[rev-vdW-DF2//r2SCAN+rVV10] (0001) surface of α-Al₂O₃, hydroxylated with 5.1 terminal and 5.1 bridging OH per nm², reaction O-H* + GaMe3 → O-GaMe2* + CH4 (first ligand exchange), in-plane supercell area of 1.37 nm² (remark: r2SCAN+rVV10 missed its lab check on barriers; includes a rearrangement after desorption): effective barrier with desorption included (largest climb from any state to a later one along the reaction path) = 0.66 eV
[RPBE on rescaled rev-vdW-DF2 geometries] P out-diffusion at the Si/Ti-terminated Ti₅Si₃(0001) surface, phosphorus at 2.1 atoms per nm², moving from its lowest energy minimum at depths of 2.15 to 4.3 Å to its lowest at depths up to 2.15 Å (remark: not checked against measurements): energy barrier for the entire pathway, neglecting zero-point vibrational energy = 3.38 eV
[rev-vdW-DF2] outward diffusion of Cl at the Al-terminated γ-TiAl(110) surface, indices of the four-atom cell, 1.5 Cl atoms/nm², from its most stable site 2.15 to 5 Å deep to that up to 2.15 Å deep (remark: not checked against measurements; metastable, as a structure with a displaced host atom lies lower; the saddle leads to a state with a displaced host atom): energy barrier for the entire pathway, neglecting zero-point vibrational energy = 1.54 eV, ZPE(TS) − ZPE(IS) = -0.03 eV, frequency prefactor evaluated at 300 °C = 1.1e+13 s⁻¹
[r2SCAN+rVV10] β-Si₃N₄(0001) surface with 6.0 NH₂/nm² and 6.0 NH/nm², reaction CoCp(CO)2 → Co(C5H5)(CO)* + CO (neutral ligand's displacement), A = 1.50 nm² per surface cell (remark: not checked against measurements; a spin crossing wasn't calculated): overall reaction barrier, maximum energy rise from any state to a subsequent state, including product desorption = 1.49 eV
[RPBE on rescaled rev-vdW-DF2 geometries] outdiffusion of fluorine at the NiAl(100) surface with Al termination, 4.5 F/nm² adlayer (3 per cell), initial state: weakest-bound atom at its most stable site up to 2.15 Å deep, final state: at its most stable surface site, others adsorbed throughout (remark: not checked against measurements; metastable, as a structure with another adatom moved lies lower; a lower minimum on the inner side makes the barrier from there higher; the saddle leads to a state with another adatom moved): energy barrier for the entire pathway, neglecting zero-point vibrational energy = 0.81 eV
[HSE06-D3(BJ)//r2SCAN+rVV10] α-cristobalite SiO₂(101) surface with 4.9 single silanol groups/nm², reaction O-SiH2(NHtBu)* + OH → O-SiH(NHtBu)* + H2O (hydrogen abstraction by a radical; following O-H* + SiH2(NHtBu)2 → O-SiH2(NHtBu)* + tBuNH2; the grafted Si is bonded to one O of the surface), in-plane supercell area of 1.63 nm² (remark: not checked against measurements; no saddle was found): effective barrier with desorption included (largest climb from any state to a later one along the reaction path) = 0.16 eV
[ωB97M-V//r2SCAN+rVV10] LiF surface with (100) orientation, ligand transfer F* + Ga(CH3)3 → CH3* + GaF(CH3)2, which hands CH3 to a top Li atom (originally bonded to 5 F), surface area of 1.18 nm² per cell (remark: r2SCAN+rVV10 missed its lab check on barriers; a higher saddle may lie on the way; no saddle was found; the ligand ends on another atom): overall activation energy with desorption included, taken as the largest climb from any state to a later one = 2.96 eV
[rev-vdW-DF2] inward diffusion of B at the Mo/Si-terminated tetragonal MoSi2(110) surface, 1.9 B atoms/nm², from its most stable site up to 2.15 Å deep to that 2.15 to 4.3 Å deep (remark: not checked against measurements; metastable, as a structure with a displaced host atom lies lower; the saddle leads to a state with a displaced host atom): energy barrier for the entire pathway, neglecting zero-point vibrational energy = 1.86 eV, ZPE(TS) − ZPE(IS) = -0.03 eV, frequency prefactor evaluated at 300 °C = 8.3e+12 s⁻¹
[ωB97M-V//r2SCAN+rVV10] β-ZrF4(100) with one added ZrF4 unit, ligand transfer F* + AlCl(CH3)2 → CH3* + AlFCl(CH3), which hands CH3 to the added Zr atom (originally bonded to 6 F), 1.54 nm² cell (remark: r2SCAN+rVV10 missed its lab check on barriers; a higher saddle may lie on the way; a lower path may exist; a surface atom is also pulled from its site; the product has a lower form): overall activation energy with desorption included, taken as the largest climb from any state to a later one = 3.09 eV
[r2SCAN+rVV10 on rescaled rev-vdW-DF2 geometries] outward N diffusion at the C49-TiSi₂(021) surface with Si termination, axes a < c < b, the most weakly bound atom of an adsorbed layer of 4.9 N atoms/nm² (4 per cell), with the others left on the surface, from its most stable site up to 2.37 Å deep to that on the surface (remark: not checked against measurements; the real surface would probably be partly covered by its own adatoms): energy barrier for the entire pathway, neglecting zero-point vibrational energy = 0.73 eV
[rev-vdW-DF2//r2SCAN+rVV10] unpassivated GaAs(110) surface, etch step (*As)2(*AsH)GaF → the surface without it + GaF(g) (GaF leaving; once the site has reacted with 1 HF), simulation cell of 1.35 nm² (remark: not checked against measurements; a spin crossing wasn't calculated; it's only for a move to another site; the saddle may be that of another motion): effective barrier (largest energy rise from an earlier to a later state along the pathway, including desorption) = 2.26 eV
[RPBE on rescaled rev-vdW-DF2 geometries] S migration (inward) at NiSi₂(111) (Si termination), 2.0 S/nm², most stable surface site → most stable subsurface site within the top 2.58 Å (remark: not checked against measurements; the saddle leads to a state with a displaced host atom): energy barrier for the entire pathway, neglecting zero-point vibrational energy = 3.91 eV
[RPBE on rescaled rev-vdW-DF2 geometries] F migration (inward) at ZrSi₂(021) (Si termination), b > a > c, F adlayer at 4.9 atoms nm⁻², 3 per cell, its weakest-bound atom from the most stable surface site to the most stable site no deeper than 2.58 Å, other adatoms left on the surface (remark: not checked against measurements; the saddle leads to a state with another adatom moved): energy barrier for the entire pathway, neglecting zero-point vibrational energy = 3.76 eV
[RPBE//r2SCAN+rVV10] OH-terminated anatase TiO₂(001) with 4.7 terminal OH groups per nm², reaction O-H* + Sn(NMe2)4 → O-Sn(NMe2)3* + HNMe2 (first ligand exchange), A = 1.28 nm² per surface cell (remark: r2SCAN+rVV10 missed its lab check on barriers; a barrierless path may exist; a higher saddle may lie on the way; other bonds change too; the saddle covers only a later part of the step): overall reaction barrier, maximum energy rise from any state to a subsequent state, including product desorption = 0.19 eV
[RPBE on rescaled rev-vdW-DF2 geometries] inward hopping of B at the Cu (100) facet, 1.7 B atoms/nm², from the lowest-energy site within 2.15 Å below the surface to the lowest-energy site at a depth of 2.15–4.3 Å (remark: not checked against measurements; a host atom moved far off its site; metastable, as a structure with a displaced host atom lies lower; a whole plane shifted sideways, so it may depend on the slab's size): energy barrier for the entire pathway, neglecting zero-point vibrational energy = 0.77 eV
[RPBE//r2SCAN+rVV10] hydroxylated monoclinic HfO₂(1̄11) with 2.3 terminal and 2.3 bridging OH/nm², reaction O-H* + ZrCp(NMe2)3 → O-Zr(C5H5)(NMe2)2* + HNMe2 (first ligand exchange), A = 1.31 nm² per surface cell (remark: r2SCAN+rVV10 missed its lab check on barriers; no saddle was found; the barrier from the intact adsorbed state is unknown; the path ends above the lowest product, and the step's own rise may be far lower): overall reaction barrier, maximum energy rise from any state to a subsequent state, including product desorption = 0.30 eV